We ran r2SCAN's bands fitted to HSE06's (with spin-orbit coupling) on hexagonal Li2O2 and found that its energy gap E_g of the band structure used, at the HSE06+SOC level is 4.43 eV.